DFT results

- CsAsF6 [R-3]: HSE06 theoretical Eg (direct) 8.51 eV